First-principles data

crystal, symmetry, system, functional, result, experimental value
15R-ZnS, -, "antimony replacing zinc (site 2 of 5), dopant: Sb, 20%", BEEF-vdW, calculated largest energy gap near the Fermi level 0.248 eV; calculated energy gap between occupied and unoccupied states 0.000 eV, undoped ZnS (phase not stated): band gap 3.8 eV (298 K)
Au-Cu compound AuCu3, "P63/mmc, #194", "neutral vacant copper site, supercell size: 24 atoms", PBEsol+D3(BJ), D(E) averaged from about 0.4 eV below to about 0.4 eV above EF 0.315 states/eV per atom, -